When Ca2BiAs [P4/mmm, tetragonal] is calculated with r2SCAN, the unit-cell edge length a is 3.586 Å and the cell length c is 8.413 Å.

We ran HSE06 on KSr2InBr6 [R3, rhombohedral] and found that its unit-cell edge length a is 8.118 Å and its cell length c is 20.80 Å.

We ran r²SCAN+rVV10 on a vanadium dopant on a gallium site (site 2 of 2) in gamma-gallium selenide (dopant: V, 12.5%) and found that its unit-cell edge length a is 3.772 Å, its cell length c is 24.04 Å, its doped-site bond distance d_avg, averaged over the 4 nearest neighbours is 2.463 Å and its relative variation of the volume per atom is 0.672 %.

When a Na_Sr center in Sr2RuAlO6 [Fm-3m, cubic] (1/8 substitution) is calculated with r2SCAN (remark: not the ground state), the unit-cell edge length a is 7.679 Å, the doped-site bond distance d_avg, averaged over the 12 nearest neighbours is 2.734 Å and the relative variation of the volume per atom is -1.058 %.